Calculated properties

amorphous phase of In-Ga-Zn-O with 2:3:1 cation stoichiometry, In atom (bonded to 5 O; to 6 O without the defect; 2.46 Å from the defect) at interstitial H (charge -1; as H on metal; nearest metals In at 1.8 Å, Ga at 1.9 Å, In at 2.5 Å, Zn at 2.6 Å and In at 3.2 Å) / DFT (r2SCAN) (remark: not checked against measurements; a learned potential made the glass; usually not the lowest form at this charge; without the cell's charged background, about 0.2 eV higher per unit of positive charge; with the core hole its sign may differ) / initial-state indium 1s core-electron binding energy minus its mean value in the film without defects -0.02 eV / initial-state In 1s core-level shift (CLS) from the same atom's binding energy in the pristine structure 0.12 eV
wurtzite zinc oxide in P63mc, No. 186, complex of lithium replacing zinc and a zinc monovacancy, charge -1, spin 1, about C1 symmetry, nucleus: O with 2 Zn at 1.97 Å and 1 Li at 1.99 Å, with the most spin / hybrid DFT (HSE06) / ¹⁷O A_iso -25.9 MHz / ¹⁷O anisotropic hfi parameter (A∥ − a)/2 -66.2 MHz / ¹⁷O nuclear quadrupole coupling e²Qq/h -14.7 MHz / quadrupolar asymmetry parameter ηQ 0.24 / spin density integrated over the atom's Voronoi cell 0.914 electrons / s-projected spin magnetization within the atom's PAW sphere 0.013 electrons
reaction RuF5* + H* → RuF4* + HF* on Ru/Si-terminated CsCl-type RuSi(110) precovered with 10.3 H per nm², 0.97 nm² surface supercell / harmonic transition-state theory on RPBE//rev-vdW-DF2 (remark: the layer rearranges into a higher form than its reference, and a lower one may exist; it may split as it lands; an adsorbed state may be short-lived; the barrier may be far too high, as the path may not begin at the reactant's lowest pose; the surface itself rearranges; a lower path, on which other bonds change too, may exist; may be too fast, as any rise to the separated fragments isn't counted) / common logarithm of the rate constant of the forward reaction in s⁻¹ per site, at 200 °C and unit coverages -16.9 / common logarithm of the rate constant of the forward reaction in s⁻¹ per site, at 300 °C and unit coverages -11.9 / common logarithm of the rate constant of the forward reaction in s⁻¹ per site, at 400 °C and unit coverages -8.3
Pt(MeCp)Me3 adsorbed on chlorinated rutile TiO2(110), with 2.6 terminal Cl and 2.6 bridging Cl per nm², adsorbed without dissociation, 0.87/nm² / r2SCAN+rVV10 / d_min(C_ads-Ti_surf) 2.61 Å / largest adsorption-induced change in Pt-C bond length 0.046 Å / largest change in C–C bond distance upon adsorption 0.031 Å
a shorted capacitor of wurtzite Al0.67Sc0.33N (0001) between Pt(111) electrodes, 8 cation planes thick, ordered alloy with zigzag chains of the rarer cation, fcc Pt strained to fit the film, abrupt single-domain model, with Hf in place of all the outermost cations at its top interface, polarized away from the top interface / PBEsol with a finer k-mesh on r2SCAN+rVV10 geometries (remark: the same calculation in HSE06 missed its lab check) / φBn at the interface where P points from the electrode into the film 2.11 eV / electron barrier Φe at the interface with positive bound polarization charge 1.58 eV / hole barrier Φh at the interface with negative bound polarization charge 0.40 eV / depth of the valence-band maximum below the electrode Fermi level (P toward the interface) 0.93 eV
H3O⁺-assisted hydrolysis of Si(OH)3–CH3 (a cluster mimicking low-k organosilica) at the Si–C bond in water, 4 extra explicit H2O, [etchant] = 1 M, dissociative mechanism / r2SCAN-D4/SMD//B3LYP-D4 (remark: this method missed its lab check; a structure keeps a stray imaginary mode; probably too high, as the hydronium must stay beside the bond) / Δ‡G at 25 °C (greatest increase from the reactants or any preceding local minimum) 151.4 kJ mol⁻¹ / log10 k (Eyring, per bond, k in s⁻¹, 25 °C, 1 M etchant) -13.7
clean Pd(111) single-crystal surface, ordered monolayer of the phosphonic acid C12H27O3P (R-PO(OH)2 → RPO3H* + ½ H2, R = dodecyl), 2-molecule cell, 4.36 molecules/nm² / rev-vdW-DF2 (remark: not checked against measurements; r2SCAN+rVV10's magnetism here may be an artefact) / work function of the surface without the monolayer 5.57 eV
amorphous phase of In-Ga-Zn-O with 4:2:3 cation stoichiometry, O atom (neighbours Zn at 1.95 Å (which has 4 O), Ga at 1.97 Å (5 O), In at 2.07 Å (5 O)), quenched, defect-free, sample ID 6, 1 eV broadening applied, energy calibrant: measured ZnO peak / r2SCAN with a full core hole (remark: not checked against measurements; a learned potential made the glass) / σ_peak (O K-edge absorption, 1st of 4 peaks) 0.82 Mb / O K-edge XAS peak cross-section (peak 2 of 4) 0.59 Mb / absolute height of the 3rd of 4 oxygen K-edge absorption peaks 0.85 Mb / O K-edge absorption cross section at the 4th of 4 peaks 0.37 Mb
clean (110)-oriented GaP surface, reaction GaCl3(g) → GaCl2* + Cl* (dissociative adsorption; GaCl2 goes to the P atom and Cl to the Ga atom) at two bonded surface atoms (bare Ga and bare P), 1.25 nm² surface cell / r2SCAN+rVV10 / saddle-point distance R(Ga···P) of the bond formed in the reaction 2.26 Å / saddle-point distance R(Cl···Ga) of the bond formed in the reaction 2.22 Å / TS bond length of the scissile Ga-Cl bond 3.34 Å
an O vacancy with added F near the interface of SiO2 on 4H-SiC(11-20), 0.6 Å into the amorphous SiO2 from interface 1 / hybrid DFT (HSE06) (remark: one site in one model; this method missed its lab check) / trap energy ET − EV for the +1/-1 transition, with EV of 4H-SiC 2.40 eV
WSi2 in I4/mmm, Nb on W's site / DFT (r2SCAN) / q_Bader(Nb) 0.76 e / local magnetic moment on Nb 0 μB / relaxation volume 3.0 Å3 / minimum Nb-Si distance 2.62 Å / minimum Nb-W distance 3.23 Å
Zn on Ta's site in amorphous Ta4N5, mean over sites / RPBE on r2SCAN geometries (remark: not checked against measurements; a learned potential made the glass; only 1 site gave a value; sites were chosen for an easy hop of the host's atom) / binding energy to a neighboring Ta vacancy (positive = attractive) -0.43 eV